| Compound | Space group | Case | Functional | avg. NN distance r<sub>NN</sub> [Å] | d<sub>min</sub>(Cu–first shell) [Å] | Largest Cu–ligand distance in the first coordination shell [Å] |
|---|---|---|---|---|---|---|
| tetragonal Sc<sub>6</sub>Ru<sub>4</sub>CuAu | I4/mmm | under +3% shear between [100] and [001] | r2SCAN | 2.724 | 2.846 | 3.253 |